We ran r2SCAN on trigonal W3C2 in P31m, trigonal and found that its volume is 11.7 Å³/atom.

We ran r2SCAN on a (021)-oriented monoclinic Os2Ga5Si surface in C2/m, monoclinic and found that its surface energy is 1.14 J/m2.

When Y2O2Se in P-3m1 is calculated with DD-r2SCANH with spin-orbit coupling, the excess of the least direct gap over the band gap by DD-r2SCANH is 0.23 eV.

We ran r2SCAN on rhombohedral Sc16Hf15WN32 in R-3m, rhombohedral and found that its calculated band gap is 0.00 eV.

When GdSnI8O23F in P1 is calculated with r2SCAN+rVV10, the bulk modulus is 34 GPa.

We ran r2SCAN+D4 on Bi4Nb3O12Cl3 in P1 and found that its energy of formation is -2.14 eV/atom.

When orthorhombic CaPtAl in Pnma, orthorhombic is calculated with r2SCAN, the energy of formation is -1.03 eV/atom.

When a (11-20)-oriented rhombohedral ZnHfO3 surface in R3c, rhombohedral is calculated with r2SCAN, the surface energy is 1.56 J/m2.

When orthorhombic NiTi13Sn2O32 in Immm, orthorhombic is calculated with r2SCAN+U (remark: the magnetic order is undecided), the largest atomic moment is 0.73 μB, the magnetisation is 0.01 T, the size of the spin polarisation at Fermi level is 23 % and the lead of parallel spins over the best other order is 0.0 meV per magnetic atom.

When a (0001)-oriented rhombohedral CaSnO3 surface in R-3, rhombohedral is calculated with r2SCAN, the surface energy is 0.93 J/m2.

When CsRbLaPd5As2 in Cmcm is calculated with r2SCAN, the volume is 24.2 Å³/atom.

We ran r2SCAN on orthorhombic Na2Y2Cu(BO3)3 in Ima2, orthorhombic and found that its volume is 11.2 Å³/atom.